Simulation summary

When 2H-CuAlO$_{2}$ in P6$_{3}$/mmc is calculated with PW91, the ΔH$_{f}$ is -2.11 eV atom⁻¹. We ran GGA-PBE on CsRbPdHgI$_{6}$ in P4/nmm and found that its ΔH$_{f}$ is -0.89 eV atom⁻¹. When Mg2AlNbS6 in R3 is calculated with PET-OMat-S (machine-learned potential), the ΔH$_{f}$ is -1.07 eV atom⁻¹. When Nb$_{6}$PtAl in Pm$\bar{3}$ is calculated with GGA-PBEsol, the ΔH$_{f}$ is -0.33 eV atom⁻¹. We ran rev-vdW-DF2 on TiMo$_{3}$Te$_{8}$ in Imm2 and found that its ΔH$_{f}$ is -0.32 eV atom⁻¹. We ran GGA-PBE on PdBrCl in Cc (remark: doubtful: it includes the strain energy of another functional's geometry) and found that its ΔH$_{f}$ is -0.43 eV atom⁻¹. When AgGa$_{2}$ in P4/mmm is calculated with PET-OMat-S (machine-learned potential), the ΔH$_{f}$ is -0.01 eV atom⁻¹. We ran rev-vdW-DF2 on NbTi$_{3}$O$_{8}$ in P6$_{3}$mc (remark: doubtful: it includes the strain energy of another functional's geometry) and found that its ΔH$_{f}$ is -3.00 eV atom⁻¹. When TiO2(B) in C2/m is calculated with revTPSS (remark: doubtful: it includes the strain energy of another functional's geometry), the ΔH$_{f}$ is -2.99 eV atom⁻¹. In experiments on TiO2 (phase not stated), the formation enthalpy is -944.7 kJ/mol (298 K). When GeBiSb$_{3}$Se$_{7}$ in P3m1 is calculated with rev-vdW-DF2, the ΔH$_{f}$ is -0.28 eV atom⁻¹. When TiRu$_{3}$O$_{8}$ in C2/m is calculated with r²SCAN, the ΔH$_{f}$ is -1.70 eV atom⁻¹. When LiLaW$_{2}$O$_{8}$ in I$\bar{4}$ is calculated with r²SCAN (remark: doubtful: it includes the strain energy of another functional's geometry), the ΔH$_{f}$ is -2.71 eV atom⁻¹.